Simulation summary

We ran DFT-HSE06 on the (110) surface of Ti2NbIn in Fm-3m (11.6 Å film) and found that its work function is 4.45 eV.
We ran SCAN+rVV10 on a (100) film of ScAlGe (about 8 Å thick (on the ordered crystal's own axes), with In for the outermost Al) and found that its work function is 3.33 eV.
We ran DFT-r2SCAN on a (11-20) surface slab of LaAuAs (thickness: approx. 9 Å, indexing: ordered cell, substitution: Ag for outermost Au) and found that its work function is 3.92 eV.
When MoIr (110) in P4/mmm, tetragonal (9.7 Å thin film) is calculated with r2SCAN-L, the work function is 4.55 eV.
When a (110) surface slab of Y<sub>3</sub>ZnGa<sub>2</sub> (about 10 Å thick, with indium in place of the outermost gallium) is calculated with DFT-HSE06 (remark: doubtful: this k-mesh is coarse for a metal), the work function is 3.70 eV.
We ran DFT (LDA) on Ti<sub>4</sub>Fe (100) in I4/m, tetragonal (7.1 Å thin film) and found that its work function is 3.46 eV.
When Y<sub>5</sub>GaAl<sub>4</sub> (110) in P4/mmm, tetragonal (10.1 Å thin film) is calculated with HISS, the work function is 3.33 eV.
When LaSnSe (100) in P4/nmm, tetragonal (8.4 Å thin film) is calculated with DFT-PBEsol, the work function is 3.99 eV.
We ran r2SCAN+SOC on the (10-10) surface of Mo2PtC in P-3m1 (5.0 Å film) and found that its work function is 4.29 eV.
When a two-dimensional crystal of Hf<sub>2</sub>Zr<sub>2</sub>VSe<sub>10</sub> in C2/m, monoclinic (number of layers: 1) is calculated with rVV10, the work function is 5.67 eV.
When Mg<sub>3</sub>MoN<sub>3</sub> (001) in Cmcm, orthorhombic (8.9 Å thin film) is calculated with DFT-HSE06, the work function is 3.09 eV.
When Ta<sub>5</sub>Ru (110) in P4/mmm, tetragonal (6.8 Å thin film) is calculated with MS-PBEl, the work function is 4.53 eV.
We ran rev-vdW-DF2 on a (100) surface slab of YPd<sub>2</sub>Au<sub>8</sub> (thickness: approx. 7 Å, indexing: ordered cell, substitution: Ag for outermost Au) and found that its work function is 4.86 eV.
When a two-dimensional crystal of TaS<sub>2</sub> is calculated with r2SCAN+SOC, the work function is 5.13 eV.
We ran DFT-r2SCAN on Ba<sub>2</sub>Pb (001) in Pnma, orthorhombic (15.9 Å thin film) and found that its work function is 2.72 eV.
When Ca<sub>2</sub>LaZn<sub>2</sub>Ga<sub>2</sub> (11-20) in R-3m, rhombohedral (11.1 Å thin film) is calculated with r2SCAN+D3(BJ) (remark: doubtful: the cells may differ in a second way, such as a distortion that only some of them made, so their differences needn't come from the stated change), the work function is 3.39 eV.
When Mn<sub>2</sub>CoAl (110) in P4mm, tetragonal (4.0 Å thin film) is calculated with DFT-PBEsol (remark: doubtful), the work function is 4.79 eV.
We ran DFT-PBEsol on Sc<sub>3</sub>Ir<sub>2</sub>In<sub>3</sub> (10-10) in P-62m, hexagonal (6.4 Å thin film) and found that its work function is 3.70 eV.
We ran DFT-HSE06 on Sc<sub>6</sub>N<sub>5</sub> (110) in C2/m, monoclinic (4.5 Å thin film) and found that its work function is 3.07 eV.
We ran optB86b-vdW on Ru<sub>2</sub>NiAl<sub>2</sub> (110) in I4mm, tetragonal (8.3 Å thin film) and found that its work function is 5.01 eV.
When Rh<sub>2</sub>AgZn<sub>3</sub> (010) in Cmmm, orthorhombic (6.3 Å thin film) is calculated with DFT-r2SCAN, the work function is 4.79 eV.
When the (010) surface of Zr2Ti3RuN6 in C2/m (9.2 Å film) is calculated with vdW-DF-C09, the work function is 2.90 eV.
We ran DFT-PBEsol on Sc<sub>3</sub>Rh<sub>4</sub>Zn (10-10) in R-3m, rhombohedral (6.4 Å thin film) and found that its work function is 3.88 eV.
We ran r2SCAN+rVV10 on La<sub>5</sub>Cu<sub>4</sub>Zn (101) in P4/mmm, tetragonal (10.6 Å thin film) and found that its work function is 3.13 eV.